formula & space group & case & theory & remark & result \\
\hline
rhombohedral CoMg$_7$Ge$_6$O$_{21}$ & R$\bar{3}$ & pair arrangement: intermediate & DFT-HSE06 & - & computed gap between filled and empty levels 2.938 eV; net spin moment of the cell 2 μB; largest spin moment on one atom 1.211 μB \\
HfZrO4 & I41md & neutral Hf vacancy, 48-atom cell & PBE0-1/3 & - & computed gap between filled and empty levels 3.936 eV; net spin moment of the cell 4 μB; largest spin moment on one atom 0.845 μB \\
Mg2Pb2SnS5 & R3m & P substituting for S (site 1 of 5), 1 in 15 & DFT-PBEsol & - & computed gap between filled and empty levels 0.000 eV \\
orthorhombic MgSiN$_2$ & Pna2$_1$ & Co at the Si position, 1 of 8 replaced & DFT-PBEsol & - & computed gap between filled and empty levels 0.181 eV \\
orthorhombic ZnP$_2$O$_4$H$_4$ & Pmma & neutral H vacancy (site 1 of 2), 44-site supercell & optB88-vdW & - & computed gap between filled and empty levels 1.273 eV \\
monoclinic SbSe & C2/m & neutral native Se interstitial, 36-site supercell & HSEsol & - & computed gap between filled and empty levels 0.055 eV \\
Sr4N2HBr & R-3m & C substituting for N, 1 in 8 & DFT-HSE06 & - & computed gap between filled and empty levels 1.311 eV; net spin moment of the cell 1 μB; largest spin moment on one atom 0.639 μB \\
trigonal Pb$_2$MgS$_2$Se & P$\bar{3}$m1 & neutral Pb-on-S antisite defect, 24-site supercell & DFT-r2SCAN & doubtful: the moment doesn't fit the electron count, so bands are partly filled on this k-mesh & computed gap between filled and empty levels 0.000 eV \\
tetragonal barium copper bismuth oxide (Ba$_2$CuBiO$_6$) & I4/mmm & - & HSEsol & - & computed gap between filled and empty levels 0.000 eV \\
hexagonal GeSb$_4$Te$_7$ & P$\bar{3}$m1 & Re at the Sb position (site 1 of 2), 1 of 12 replaced & DFT-r2SCAN & - & computed gap between filled and empty levels 0.000 eV \\
tetragonal hafnium vanadium tungsten oxide (HfV$_2$WO$_{10}$) & P4 & neutral O vacancy (next to 1 V), 28-site supercell & DFT-HSE06 & - & computed gap between filled and empty levels 2.075 eV; net spin moment of the cell 2 μB; largest spin moment on one atom 0.733 μB \\
trigonal magnesium lead sulfide (MgPb$_2$S$_3$) & P$\bar{3}$m1 & P at the S position (next to 3 Mg and 3 Pb), 1 of 12 replaced & SG4 & - & computed gap between filled and empty levels 0.000 eV \\
tetragonal barium gallium niobium oxide (Ba$_2$GaNbO$_6$) & P4/mmm & F at the O position (next to 1 Ga and 1 Nb), 1 of 24 replaced & DFT-HSE06 & - & computed gap between filled and empty levels 0.000 eV \\
β-PbO$_2$ & P4$_2$/mnm & C at the O position, with 3.12% carbon & DFT-PBEsol & - & computed gap between filled and empty levels 0.000 eV \\
orthorhombic GeSe & - & Nb at the Ge position, with 25% niobium & DFT-HSE06 & doubtful: a missing or small moment may come from starting with too little spin, or none & computed gap between filled and empty levels 0.000 eV \\
orthorhombic titanium palladium silicide (TiPdSi) & Pnma & Ga at the Si position, 1 of 16 replaced & r²SCAN+D3(BJ)-ATM & - & computed gap between filled and empty levels 0.000 eV \\
SnGeSb4Te8 & Pm & - & DFT-HSE06 & - & computed gap between filled and empty levels 0.192 eV; computed widest gap near the Fermi level 0.200 eV \\
tetragonal Al$_6$PAs$_5$ & P$\bar{4}$m2 & neutral Al vacancy (site 3 of 3), 48-site supercell & TASK & - & computed gap between filled and empty levels 0.000 eV \\
monoclinic ordered Ge$_{0.25}$Si$_{0.75}$ & Pm & - & GFN1-xTB (tight binding) & - & computed gap between filled and empty levels 0.135 eV \\
pyrite-type PdN$_2$ & - & Lu at the Pd position, 1 of 8 replaced & WC & - & computed gap between filled and empty levels 0.000 eV \\
rhombohedral barium bismuth oxide (BaBiO$_3$) & R3 & Ge at the Bi position (site 2 of 2), 1 of 8 replaced & DD-r²SCANH & - & computed gap between filled and empty levels 1.857 eV; net spin moment of the cell 1 μB; largest spin moment on one atom 0.149 μB \\
monoclinic Pt$_3$HfS$_2$Se$_6$ & Cm & neutral native Hf interstitial, 24-site supercell & HSE06+D3(BJ) & - & computed gap between filled and empty levels 0.190 eV \\
rhombohedral calcium lanthanum niobium oxide (Ca$_2$LaNbO$_6$) & R3 & P at the O position (next to 2 Ca, 1 La and 1 Nb), 1 of 18 replaced & DFT-PBEsol & - & computed gap between filled and empty levels 0.266 eV \\
ordered Hf$_{0.6}$Ti$_{0.4}$S$_{0.8}$Se$_{1.2}$ & - & neutral Ti vacancy (next to 4 S and 2 Se) in a sheet, 30-site supercell & DFT-PBEsol & - & computed gap between filled and empty levels 0.000 eV \\
Na5WNO4 & Cmc21 & C substituting for N, 1 in 4 & DSH & - & computed gap between filled and empty levels 2.908 eV; net spin moment of the cell 1 μB; largest spin moment on one atom 0.413 μB \\
cubic ordered Mg$_2$Si$_{0.25}$Sn$_{0.75}$ & Pm$\bar{3}$m & In at the Sn position, 1 of 6 replaced & mBEEF & - & computed gap between filled and empty levels 0.000 eV \\
In3P2As & C2 & neutral P vacancy (site 1 of 3), 36-atom cell & DFT-HSE06 & doubtful: a missing or small moment may come from starting with too little spin, or none & computed gap between filled and empty levels 0.000 eV \\
rhombohedral calcium manganese fluoride (CaMnF$_6$) & R$\bar{3}$ & neutral native Mn interstitial, 32-site supercell & DD-RSH-CAM & - & computed gap between filled and empty levels 3.558 eV; net spin moment of the cell 19 μB; largest spin moment on one atom 4.437 μB \\
hexagonal lanthanum chromium aluminum sulfide (La$_3$CrAlS$_7$) & P6$_3$ & - & DFT-HSE06 & - & computed gap between filled and empty levels 1.812 eV; largest spin moment on one atom 3.598 μB \\
Ge8SSe6Te & P1 & As substituting for Se (site 3 of 6), 1 in 12 & DFT (LDA) & - & computed gap between filled and empty levels 0.000 eV \\
Pt5S4Se6 & P-3m1 & neutral Se vacancy (site 3 of 3), 60-atom cell & HISS & - & computed gap between filled and empty levels 0.139 eV \\
In2Ga4PSb5 & P3m1 & neutral Sb vacancy (site 5 of 5), 48-atom cell & rev-vdW-DF2 & doubtful: the moment doesn't fit the electron count, so bands are partly filled on this k-mesh & computed gap between filled and empty levels 0.000 eV \\